First-principles data

Calculations on Na2TlCl3 (Pmc21) with r2SCAN+rVV10 yield a ⟨V_Bader⟩(Na) of 9.3 Å^3, a ⟨V_Bader⟩(Tl) of 30.2 Å^3 and a ⟨V_Bader⟩(Cl) of 33.6 Å^3.